Simulation summary

Crystal	Case	Theory	Remark	Result
In-Ga-O in the amorphous phase (In:Ga at. ratio 3:1)	Ga atom (bonded to 4 O; 2.97 Å from the defect) at interstitial H (charge -1; as a hydroxyl; nearest metals In at 2.6 Å, In at 2.8 Å, In at 2.8 Å, In at 2.9 Å and Ga at 3.0 Å)	DFT-r2SCAN	such values missed their lab check; a learned potential made the glass; the structure isn't a minimum in HSE06; it may ionize in a larger cell; metals trap two of the electrons, and in HSE06 such forms are almost never as stable as charge +1; includes a lasting rearrangement of the glass	⁷¹Ga NMR quadrupolar coupling parameter C_Q 15.0 MHz; asymmetry parameter of the nuclear quadrupole interaction 0.36
In-Ga-O in the amorphous phase (In:Ga at. ratio 1:2)	Ga atom (bonded to 5 O; 3.62 Å from the defect) at interstitial H (charge +1; as a hydroxyl; nearest metals Ga at 2.5 Å, Ga at 2.5 Å, Ga at 2.7 Å, Ga at 3.3 Å and Ga at 3.5 Å)	HSE06 on r2SCAN geometries	such values missed their lab check; a learned potential made the glass	⁷¹Ga NMR quadrupolar coupling parameter C_Q -16.7 MHz
Ga2O3 in the amorphous state	Ga atom (bonded to 5 O at 1.87 to 2.04 Å), defect-free, quenched sample 4	DFT-r2SCAN	such values missed their lab check; a learned potential made the glass	⁷¹Ga NMR quadrupolar coupling parameter C_Q 8.2 MHz; asymmetry parameter of the nuclear quadrupole interaction 0.83
a-InGaZnO4 cooled at a rate of 270 × 10¹² K/s	Ga atom (bonded to 4 O; 3.73 Å from the defect) at interstitial H (charge -1; as a hydroxyl; nearest metals Ga at 2.4 Å, In at 2.5 Å, Zn at 2.5 Å, In at 2.8 Å and In at 2.8 Å)	DFT-r2SCAN	such values missed their lab check; a learned potential made the glass; metals trap two of the electrons, and in HSE06 such forms are almost never as stable as charge +1; includes a lasting rearrangement of the glass	⁷¹Ga NMR quadrupolar coupling parameter C_Q -17.3 MHz; asymmetry parameter of the nuclear quadrupole interaction 0.18